Simulation summary

O6Sr4Zr (space group R-3c)
functional: HSE06 hybrid DFT
theoretical smallest valence-to-conduction band separation at the same k-point: 5.22 eV

As2Te3 (space group P21/m)
functional: the study of doping limits (r²SCAN+rVV10, against HSE06's band edges)
depth of the n-type pinning level below the bottom of the conduction band: 0.28 eV
EF − EV at the p-type doping limit: -0.10 eV

NdPdSn (space group P-62m)
functional: BEEF-vdW
volume per atom: 23.8 Å³ per atom

ScSe6Te2Zr4 (space group C2/m)
functional: r2SCAN meta-GGA
total magnetic moment per atom: 0.00 μB per atom

SbTeTh (space group P4/nmm)
functional: r2SCAN meta-GGA
crystal density: 8.80 g/cm³
energy above the convex hull of competing phases: -45 meV atom⁻¹
cohesive energy per atom: 4.80 eV atom⁻¹
DOS at the Fermi level: 0.40 per eV per atom

CuGaMg2S4 (space group I-42m)
functional: a calculation of effective masses (r²SCAN on HSE06's structure, without spin-orbit coupling)
energy separation between the CBM and the opposite-spin conduction band edge: 0.00 eV
energy separation to the next conduction band at the CBM: 0.73 eV
smallest separation ΔE_min to the next band for near-edge hole states: 0.00 eV
smallest principal effective mass of holes: 4.53 m_e
largest principal effective mass of holes: 7.82 m_e
abs(Ev↑ − Ev↓): 0.00 eV

Hf2Ni7 (space group C2/m), (11-1) surface, no spin
functional: r2SCAN meta-GGA
surface energy: 2.50 J/m2

Ir2S7 (space group P21/m)
functional: r²SCAN+rVV10
volume per atom: 19.6 Å³ per atom